First-principles data

crystal & space group & case & method & calculated band gap [eV] \\
\hline
trigonal ordered Sc0.5Ga0.5N(11-20) & P3m1, No. 156 & slab thickness = 5.0 Å & HSE06 hybrid DFT & 2.55 \\
rhombohedral AlRh & R-3m, No. 166 & - & vdW-DF-cx & 0.00 \\